Computed values

Crystal  Case  Method  Remark  Proportion of the band due to the named motion [%]
hydroxylated α-cristobalite SiO$_{2}$(101) (single silanols, 4.9 OH/nm²)  band of the torsion of OH bonded to Si (one mode per cell) at the reacting site after the step B-O-H* + HfCl4 → B-O-HfCl3* + HCl (earlier: BCl3 binds at O-H and loses Cl as HCl, then H2O replaces the grafted group's Cl with OH, releasing HCl (twice)), 1.6 nm² surface cell  r²SCAN+rVV10  the product may have lower forms  68